Simulation summary

With rMS-RPBEl, we obtain for the (1 1 0) facet of NbPdZn$_{2}$ in No. 123 (4.1 Å film) (remark: doubtful: it includes the strain energy of another functional's geometry) a specific surface energy of 1.5 J/m².
Calculations on the point defect $\mathrm{Cd_{Ga}}$ (site 1 of 2) in In$_{3}$Ga$_{2}$Al$_{3}$As$_{8}$ in No. 8 (1 in 6) with HSE06 yield a theoretical largest spacing between adjacent energy levels near the Fermi level of 0.988 eV and a theoretical energy gap between occupied and unoccupied states of 0.000 eV.
With PBEsol, we obtain for a neutral C interstitial in Nb3Ru5Co2Ag2 in Pm (24-atom cell) an average DOS within approximately ±0.4 eV of the Fermi level of 0.744 states/eV per atom, a M$_{tot}$ per cell of 0.000 μB and a highest spin moment of any atom of 0.000 μB.
With r²SCAN, we obtain for the point defect $\mathrm{Cu_{i}}^{0}$ in CsMnO$_{6}$At in No. 149 (27-atom cell) a displacement d$_{max}$ of the most displaced host atom of 0.274 Å.
With HSE06, we obtain for the (1 1 0) facet of MgYAuCu in No. 216 (7.1 Å film) a theoretical energy band gap of 0.0 eV.
Calculations on the (11-20) facet of IrCo$_{2}$ in No. 187 (6.5 Å film) with PBEsol (remark: not the ground state) yield an average DOS within approximately ±0.2 eV of the Fermi level of 1.437 states/eV per atom, a near-E$_{F}$ spin polarization of -34.55 % and a highest spin moment of any atom of 1.920 μB.
With GAM, we obtain for a freestanding sheet of NiPSe$_{3}$ in No. 12 (1 layer) (remark: not the ground state) a net magnetic moment μ of 0.4 μB/atom.
Calculations on the (1 0 0) facet of Cs$_{4}$TeHI in No. 107 (8.5 Å film) with HSEsol yield a theoretical smallest direct gap of 1.379 eV.
Calculations on AgBS$_{2}$ in No. 15 with PBEsol yield a lowest zone-centre optic mode frequency (negative when imaginary) of 48.22 1/cm.
Calculations on the point defect $\mathrm{Pt_{P}}^{0}$ in BaPtP$_{2}$ in No. 10 (32-atom cell, from the pure elements) with r2SCAN+SOC (remark: doubtful: it includes the strain energy of another functional's geometry) yield an E$_{form}$ of 1.1 eV.
With r²SCAN, we obtain for the point defect $\mathrm{Au_{Pt}}$ in Hf$_{6}$PtGe$_{2}$ in No. 157 (1 in 6) a substitution energy E$_{sub}$ of 1.4 eV.
Calculations on the (1 1 0) facet of Cs$_{2}$Te$_{3}$ in No. 36 (13.7 Å film) with r²SCAN yield a theoretical smallest direct gap of 1.031 eV.
Calculations on Ta$_{4}$WC$_{5}$ in No. 139 with r²SCAN yield a formation enthalpy of -0.5 eV atom⁻¹.
With LDA, we obtain for the (10-11) surface of BaGa2Ge2 in P-3m1 (6.7 Å film) an average DOS within approximately ±0.2 eV of the Fermi level of 0.135 states/eV per atom.
Calculations on the (110) surface of YZrZn2 in Fm-3m (4.8 Å film) with HSE06 (remark: doubtful: the average over energy may be far from the value at the Fermi level itself, and can even change the other way) yield an average DOS within approximately ±0.2 eV of the Fermi level of 0.687 states/eV per atom.
Calculations on the (1 0 0) facet of K$_{3}$F$_{2}$Br in No. 71 (4.3 Å film) with HSE06 yield a theoretical smallest direct gap of 5.160 eV.
With HSE06, we obtain for the (0 0 1) facet of NbRh in No. 51 (4.8 Å film) (remark: doubtful) an average DOS within approximately ±0.2 eV of the Fermi level of 0.598 states/eV per atom.
With r²SCAN, we obtain for the (110) surface of Ti2V2Mn in I4/mmm (8.5 Å film) a workfunction of 4.7 eV.
With PBEsol, we obtain for Hf substituting for Y in Ba2YOsO6 in Fm-3m (1 in 4) (remark: not the ground state; doubtful) an average DOS within approximately ±0.4 eV of the Fermi level of 0.220 states/eV per atom, a near-E$_{F}$ spin polarization of -3.00 % and a M$_{tot}$ per cell of 4.905 μB.
Calculations on a film, in (0001) orientation, of MnIr$_{2}$Al$_{4}$ (about 13 Å thick (on the ordered crystal's own axes), with Ga for the outermost Al) with HSE03 yield a net magnetic moment μ of 0.5 μB/atom.
With LDA, we obtain for the point defect $\mathrm{V_{Cd}}^{0}$ (site 4 of 6) in Cd$_{3}$HgS$_{4}$ in No. 1 (32-atom cell, from the pure elements) (remark: doubtful: it includes the strain energy of another functional's geometry) an E$_{form}$ of 4.2 eV.
Calculations on the point defect $\mathrm{Hg_{In}}$ in double perovskite Ba$_{2}$InSbO$_{6}$ (1 in 4) with r²SCAN yield a substitution energy E$_{sub}$ of 5.6 eV.
With optB88-vdW, we obtain for the (1 1 0) facet of Ti$_{2}$MoAu in No. 225 (6.7 Å film) an average DOS within approximately ±0.2 eV of the Fermi level of 1.017 states/eV per atom.
With mBEEF, we obtain for the point defect $\mathrm{N_{i}}^{0}$ in Ag$_{7}$Al in No. 2 (24-atom cell) an average DOS within approximately ±0.4 eV of the Fermi level of 0.258 states/eV per atom.